Simulation summary

Rh(CH2CHCH2)3* → Rh(CH2CHCH2)2(CH2CHCH)* + H* on Rh(211) precovered with 2.2 CH2CHCH2/nm², slab cell with a surface area of 1.78 nm² by rev-vdW-DF2 => C-H distance in the transition state (breaking bond) 1.47 Å, magnitude of the transition state's imaginary frequency (rigid slab) 698 cm-1, net Bader charge on the adsorbate in the transition state -0.41 e, zero-point correction to the forward barrier -0.10 eV
reaction CH* → C* + H* on Al/Cu-terminated θ-CuAl2(101) by rev-vdW-DF2 => C-H distance in the transition state (breaking bond) 1.75 Å, magnitude of the transition state's imaginary frequency (rigid slab) 971 cm-1, net Bader charge on the adsorbate in the transition state -2.69 e, zero-point correction to the forward barrier -0.16 eV